| Formula | Symmetry | System | Theory | Remark | Result |
|---|---|---|---|---|---|
| magnesium aluminate spinel | - | +0.75% uniaxial strain along [111] | r²SCAN-L | doubtful: the k-mesh, or the interpolation on it, may be too coarse | strong optical absorption onset E_onset at 10 μm⁻¹ 6.276 eV |
| Fe-Co-Ni compound FeCo9Ni2 | P3m1 | - | PET-OMat-S (machine-learned potential) | - | lowest Γ-point phonon frequency excluding acoustic modes (imaginary reported as negative) 35.18 1/cm |
| strontium metaniobate | Pbcn | - | PBEsol | doubtful | effective mass of electrons 4.19 m_e |
| manganese hexafluorotitanate | Fm-3m | -1.5% biaxial strain in the (111) plane | DD-r²SCANH | - | largest atomic spin magnetic moment 4.678 Bohr magnetons |